hexagonal carborundum (P6$_{3}$mc), Si-site Ti impurity at the basal 30° Shockley partial dislocation with C core, 4H polytype, Burgers vector 1/3⟨1-100⟩, line along ⟨11-20⟩, glide plane (0001), core structure: glide set, with its core atoms paired along the line, one defect per 12.3 Å of line / DFT-r2SCAN (remark: this method missed its lab check in Si) / binding energy to the dislocation in charge state 0 (positive = attractive) 0.64 eV
cubic elemental silicon (Fd$\bar{3}$m), C_Si at the 90° Shockley partial, Burgers vector 1/6⟨112⟩, line along ⟨110⟩, glide plane (111), core structure: glide set, with the single-period reconstruction, one defect per 15.4 Å of line / HSE06 on r2SCAN geometries (remark: the same calculation in r2SCAN missed its lab check) / binding energy to the dislocation (positive = attractive) at a Fermi level 0.1 eV above the VBM 0.97 eV / binding energy to the dislocation (positive = attractive) at a Fermi level 0.98 eV above the VBM 0.97 eV